| formula | symmetry | system | method | remark | result | experiment |
|---|---|---|---|---|---|---|
| BaPtO3 (barium platinate) | P6_3mc | - | HSE | - | harmonic mean of the directional hole effective masses 2.486 m₀ | - |
| Li7TaO6 | R3 | Si_Li defect (site 3 of 3), 3.57% Si | WC | doubtful: differences from other cells or methods may come from unequal k-meshes, smearings or other settings | largest on-site spin moment 0.577 μB | - |
| TaPd | P4/nmm | Cd_Pd defect, 1 in 16 | r²SCAN | - | lattice parameter a 3.296 Å; cell length c 6.084 Å; mean dopant-site bond length (CN = 14) 2.976 Å; volume change per atom 0.842 % | - |
| cubic perovskite BaFeO3 | - | Sb_Fe defect, 1 in 7 | HSE | doubtful: it includes the strain energy of another functional's geometry | substitutional energy -2.18 eV | - |
| Sr3Mg2Au3Sn | Amm2 | (010) surface, 6.7 Å film | WC | doubtful: it includes the strain energy of another functional's geometry | surface energy 1.02 J/m^2 | - |
| Sc4Mn4PbSi3 | I4mm | - | r²SCAN | - | theoretical VBM–CBM gap 0.00 eV | - |
| Ta2VCr | P4/mmm | - | GGA-PBEsol | - | DOS near EF (about ±0.4 eV) 1.334 states/eV per atom; enthalpy of mixing ΔH_mix from the P4/mmm end members V3Cr and Ta3Cr 1.955 meV/atom | - |
| Pd2Ni | C2/m | (100) surface plane, 9.8 Å film | DFT-LDA | - | DOS near EF (about ±0.2 eV) 1.748 states/eV per atom; spin polarization ratio near the Fermi energy -59.64 %; largest on-site spin moment 0.894 μB | - |
| Ga2BiSb | P-4m2 | - | HSE | - | theoretical VBM–CBM gap 0.00 eV | - |
| GeSi3C3Sn | Amm2 | (010) surface plane, 6.9 Å film | HSE | - | theoretical VBM–CBM gap 0.00 eV | - |
| Cd2Hg3SeTe4 | C2 | - | PET-MAD-S 1.6 (machine-learned potential) | - | ΔHf -0.38 eV per atom | - |
| Al2O3 (alumina) | Cm | V_O⁰ defect (2-fold site), 30-atom cell | HSE | - | theoretical largest spacing between adjacent energy levels near the Fermi level 4.908 eV; theoretical energy gap between occupied and unoccupied states 4.908 eV | undoped Al2O3 (α, R-3c): band gap = 8.8 eV (300 K) |
| IrBi3O7 | Cmcm | P substituting for Bi (4-fold site), 1 in 12 | HSE | doubtful: the cell's symmetry or starting geometry may have kept it from a lower structure | DOS near EF (about ±0.4 eV) 0.237 states/eV per atom | - |
| Mn5Si3-type Y5Si3 | - | Be_Si defect, 1 in 18 | r2SCAN+SOC | - | DOS near EF (about ±0.4 eV) 0.599 states/eV per atom | - |
| IrCuIn4 | Fmmm | In_Ir⁰ defect, 24-atom cell, from the pure elements | AM05 | doubtful: it includes the strain energy of another functional's geometry | defect formation enthalpy ΔHf 1.07 eV | - |
| AlB2-type scandium diboride | - | Sr_Sc defect, 1 in 8 | GGA-PBEsol | - | DOS near EF (about ±0.4 eV) 0.314 states/eV per atom | - |